Relaxed structures from a DFT study of the aqueous cleavage of the Si-C bond of Si(OH)3-CF3 (a cluster model of a low-k film, as made or after a plasma) by water; 3 further explicit waters

They can include metastable forms and fragments. Learned potentials proposed many of the starting structures.

The reactants' complex (1 C, 3 F, 11 H, 7 O and 1 Si atoms, singlet), relaxed in B3LYP-D4 in a continuum of water:
23
pbc="F F F"
O 1.607 1.538 0.109
Si 0.957 0.056 0.106
O -0.577 -0.033 0.643
O 1.939 -0.939 0.907
C 0.89 -0.533 -1.737
F 0.375 -1.788 -1.869
F 0.11 0.273 -2.515
F 2.11 -0.565 -2.341
O -0.007 3.533 -0.746
O -2.182 1.906 -0.13
O -1.569 -2.575 1.212
O 1.042 -3.36 1.463
H 1.068 2.311 -0.204
H -1.244 0.664 0.351
H 1.639 -1.869 1.14
H 0.052 4.371 -0.26
H 0.116 3.772 -1.68
H -2.69 1.693 -0.928
H -1.516 2.573 -0.416
H -1.338 -1.634 1.041
H -2.088 -2.563 2.031
H 0.065 -3.19 1.454
H 1.245 -3.642 2.368

The products' complex (1 C, 3 F, 11 H, 7 O and 1 Si atoms, singlet), relaxed in B3LYP-D4 in a continuum of water:
23
pbc="F F F"
O 1.407 1.087 -2.696
Si 0.612 0.966 -1.273
O 1.697 0.692 -0.09
O -0.535 -0.184 -1.373
C 1.441 -2.814 -0.174
F 0.216 -3.335 -0.374
F 2.245 -3.81 0.247
F 1.906 -2.389 -1.362
O -0.185 2.396 -1.049
O -1.852 -0.381 0.994
O -2.37 2.27 0.725
O 0.638 -0.357 2.157
H 2.046 0.397 -2.93
H 1.361 0.344 0.78
H -1.066 -0.377 -0.56
H -1.652 2.409 0.068
H 0.341 3.193 -0.881
H -0.309 -0.415 1.885
H -2.201 0.547 0.983
H -2.606 -0.962 1.175
H -3.187 2.499 0.256
H 1.407 -1.998 0.558
H 0.647 0.223 2.933

An intermediate (1 C, 3 F, 11 H, 7 O and 1 Si atoms, singlet), relaxed in B3LYP-D4 in a continuum of water:
23
pbc="F F F"
O -0.221 1.453 -0.779
Si 1.078 0.483 -0.282
O 2.566 1.194 0.034
O 0.54 0.621 1.41
C 1.719 0.281 -2.187
F 0.818 -0.353 -3.018
F 1.983 1.47 -2.821
F 2.873 -0.449 -2.323
O 0.839 -1.186 -0.144
O -1.681 -0.271 2.062
O -1.096 -2.618 1.154
O -2.778 1.05 0.126
H -0.246 1.743 -1.702
H 2.746 1.406 0.961
H 0.563 1.527 1.751
H 1.053 -1.73 -0.914
H -0.329 -2.195 0.692
H -2.261 0.175 1.354
H -0.707 0.119 1.831
H -1.596 -1.249 1.8
H -0.707 -3.223 1.805
H -3.263 0.524 -0.529
H -1.892 1.228 -0.282

An intermediate (1 C, 3 F, 11 H, 7 O and 1 Si atoms, singlet), relaxed in B3LYP-D4 in a continuum of water:
23
pbc="F F F"
O 1.327 1.952 -0.889
Si 1.16 0.306 -0.714
O 2.28 -0.572 0.147
O -0.183 -0.445 -1.319
C 2.153 -0.009 -2.394
F 2.284 -1.335 -2.723
F 1.577 0.568 -3.498
F 3.439 0.473 -2.383
O -2.442 -0.902 0.257
O -2.136 1.789 0.743
O -0.627 -1.533 2.277
O 0.243 0.667 0.995
H 1.04 2.522 -0.162
H 2.22 -0.587 1.112
H -0.985 -0.585 -0.768
H -3.129 -1.535 0
H -1.986 -1.288 1.036
H -2.228 2.337 -0.052
H -2.506 0.911 0.498
H -0.01 -0.141 1.521
H -0.799 -1.459 3.23
H -0.609 1.196 0.911
H -0.082 -2.33 2.175
